formula, method, remark, result
"amorphous iron-nickel-boron (60 at.% Fe, 12 at.% Ni and 28 at.% B)", DFT-r2SCAN, a learned potential made the glass, density 7.34 g/cm³
non-crystalline germanium-selenium (17 at.% Ge and 83 at.% Se), r2SCAN with HSE06's shift, a learned potential made the glass, refractive index at 1550 nm 2.470